Calculated properties

When Rb2CsIrO6 (Fm-3m) is calculated with r2SCAN, the volume is 20.5 Å³ per atom.

We ran r2SCAN+rVV10 on Na3MnH6 (R-3) (-2.4% biaxial strain in the (11-20) plane) and found that its largest spin moment on one atom is 1.665 μB, its energy relative to the unstrained cell is 2.907 meV/atom and its mean in-plane stress, positive in tension is -1.877 GPa.

We ran HSE06 on Ag1 Al1 F6 Tl2 (Fm-3m) and found that its calculated band gap is 5.02 eV.

When CsCl-type NiMn (uniaxial strain ε = -0.8% along [110]) is calculated with LDA, the density of states within about 0.2 eV of the Fermi level is 0.791 states/eV per atom, the mean Fermi velocity is 3.277 10⁵ m/s, the spin polarisation near the Fermi level is -64.37 % and the largest spin moment on one atom is 3.343 μB.